{"formula": "GdAlO3 perovskite", "sg": "Pnma", "xc": "Boltzmann equation in r2SCAN", "remark": "without scattering by spins", "κL,max/κL,min at 300 K (r2SCAN, BTE)": 1.28, "lattice thermal conductivity along the least conductive direction at 300 K (BTE, r2SCAN) [W/m-K]": 8.64, "isotropic average of the lattice thermal conductivity tensor at 300 K (Boltzmann transport, r2SCAN meta-GGA) [W/m-K]": 9.90}
{"formula": "triclinic Li11Nb12O36", "sg": "No. 1", "xc": "DFT (r2SCAN)", "mean atomic volume [Å³/atom]": 10.8}
{"formula": "orthorhombic InAlP2", "sg": "No. 33", "xc": "HSEsol", "total magnetic moment per atom [μ_B/atom]": 0.00}
{"formula": "CaMgHf3C2O3", "sg": "R3m", "case": "(10-17) surface", "xc": "DFT (r2SCAN)", "surface energy σ [J/m^2]": 1.42}